Formula; Space group; Case; Functional; Result
CuAuInAlTe4; I-4; -0.8% biaxial strain in the (110) plane; r²SCAN+rVV10+SOC; "energy relative to the unstrained cell 1.115 meV/atom; mean in-plane stress, positive in tension -0.756 GPa"
orthorhombic Ag2PdO2; Immm; +2% biaxial strain in the (010) plane, other dimensions held; LDA; "energy relative to the unstrained cell 8.106 meV/atom; mean in-plane stress, positive in tension 4.745 GPa"
ordered As2S1.5Te1.5; -; 2D sheet, +1.5% biaxial strain in its plane; PBEsol; "energy relative to the unstrained cell 2.291 meV/atom; mean in-plane stress, positive in tension 0.975 N/m"
ZrNbVN3; Imm2; -1.6% biaxial strain in the (001) plane; MACE-MPA-0 (machine-learned potential); "energy relative to the unstrained cell 6.524 meV/atom; mean in-plane stress, positive in tension -6.213 GPa"
tetragonal BaPbAl4S8; P422; +3% biaxial strain in the (100) plane, other dimensions held; PBEsol; "energy relative to the unstrained cell 12.75 meV/atom; mean in-plane stress, positive in tension 2.782 GPa"
monoclinic PtSi2O4; P21/c; -3% uniaxial strain along [100]; r²SCAN+rVV10; "energy relative to the unstrained cell 10.29 meV/atom; uniaxial stress, positive in tension -10.33 GPa"
triclinic CuAgAl2Te4; P1; +2% biaxial strain in the (001) plane; SevenNet-0 (machine-learned potential); "energy relative to the unstrained cell 4.541 meV/atom; mean in-plane stress, positive in tension 1.225 GPa"
cubic CdO (cadmium(II) oxide); Fm-3m; +1.6% biaxial strain in the (001) plane; SevenNet-l3i5 (machine-learned potential); "energy relative to the unstrained cell 3.350 meV/atom; mean in-plane stress, positive in tension 2.354 GPa"